First-principles data

With HSE06, we obtain for SrNiLiGa [R3m, #160] an E_form of -0.26 eV/atom.
With MACE-MPA-0 (machine-learned potential), we obtain for VMnGa2 [F-43m, #216] an E_form of 0.02 eV/atom.
Calculations on YTeF [P6_3mc, #186] with PET-MAD-S 1.6 (machine-learned potential) yield an E_form of -2.77 eV/atom.
Calculations on NiCu4 [I4/m, #87] with RPA@r2SCAN yield an E_form of 0.01 eV/atom.
Calculations on Zn3Hg3Se5Te [P3m1] with revTPSS (remark: doubtful: it includes the strain energy of another functional's geometry) yield an E_form of -0.32 eV/atom.
With PBEsol, we obtain for Hf2PtPd [Amm2] an E_form of -0.90 eV/atom.
Calculations on Sc4ZrTiIn6 [I4/mmm, #139] with WC (remark: doubtful: it includes the strain energy of another functional's geometry) yield an E_form of -0.41 eV/atom.
With PET-OMat-S (machine-learned potential), we obtain for SnSi4 [C2/m] an E_form of 0.09 eV/atom.